DFT results

HSE06-D3(BJ)//r2SCAN+rVV10 run on α-cristobalite SiO2(101) with a single-silanol surface concentration of 4.9 × 10¹⁴ cm⁻², reaction O-SiH(NMe2)2* + H2O → O-Si(NMe2)2(OH)* + H2 (co-reactant's ligand exchange; following O-H* + SiH(NMe2)3 → O-SiH(NMe2)2* + HNMe2; the grafted Si is bonded to one O of the surface), in-plane supercell area of 1.63 nm² finished: lowest unoccupied energy level of the product slab with respect to vacuum, without any gaseous by-product = -0.90 eV